Computed values

Compound, Space group, System, Functional, Remark, Result
BaLa2WO7, P21/c, at 600 K, r²SCAN, -, phonon frequency below which 50% of the heat is carried 41 1/cm; phonon frequency below which 90% of the heat is carried 133 1/cm
Mg2ScSbO6, #146, -, r²SCAN, -, maximum polar LO phonon wavenumber 762 1/cm
HgZn3Te4, #31, -, r²SCAN+rVV10, -, phonon cut-off frequency ν_max 202 1/cm; frequency of the highest longitudinal optical (LO) mode at the Γ point 202 1/cm; first moment of the normalized phonon density of states 117 1/cm; Debye temperature θ_D from the average phonon frequency 225 K; maximum phonon gap width Δω_max 18 1/cm; E_ZPE 21.8 meV/atom
Pt3Bi2Se2, #199, -, r²SCAN, has imaginary modes, wavenumber of the most imaginary phonon mode -13 1/cm; phonon cut-off frequency ν_max 223 1/cm
Eu2GeSe4, P21, -, r²SCAN+rVV10, -, net magnetization 2.0 μ_B/atom
BaCuF6, #166, -, r²SCAN, -, distance between the nearest copper and fluorine atoms 1.82 angstrom; distance between the nearest barium and fluorine atoms 2.80 angstrom
BaGa2Si2O8, C2/c, -, r²SCAN, without LO-TO splitting, highest Γ-point phonon frequency 1081 1/cm
η-Ti4Ni2O, -, "Ni 2p, reference: NiAl, in space group 221", r²SCAN, -, binding energy E_B (E_F = 0) 852.77 eV; BE shift -0.03 eV; initial-state CLS 0.24 eV; screening contribution to the core-level shift -0.27 eV
Cd2OSe, #36, temp. 300 K, r²SCAN, -, median mean free path of heat carriers 10 nm; median v_g (heat carriers) 1.5 km/s; thermal-conductivity-weighted median phonon lifetime 6.4 ps
Sn2O(SO4), #114, -, r²SCAN, -, vib. free energy (50 K) 74 meV/atom; vib. free energy (100 K) 71 meV/atom; vib. free energy (200 K) 57 meV/atom; vib. free energy (298 K) 35 meV/atom; vib. free energy (600 K) -65 meV/atom; vib. free energy (1000 K) -251 meV/atom
Ge2Sb2Se5, #164, -, r²SCAN+SOC, "The undoped crystal's own electrons and holes change the coefficient by 10 μV/K or more up to 10¹⁸ per cm³ at 600 K and up to 10¹⁹ at 900 K, and the second set's often at heavier doping and lower temperature too. Those values hang on the gap, and on giving electrons and holes the same relaxation time. r2SCAN usually makes a gap too narrow. HSE06 gives these bands a gap of 0.38 eV", number density of carriers of each sign without doping at 300 K 1.5e+16 cm⁻³; number density of carriers of each sign without doping at 600 K 9.6e+17 cm⁻³; number density of carriers of each sign without doping at 900 K 7e+18 cm⁻³
GaVO4, #63, -, r²SCAN, -, Ga RMS displacement per axis at 0 K 0.037 angstrom; V RMS displacement per axis at 0 K 0.036 angstrom; O RMS displacement per axis at 0 K 0.055 angstrom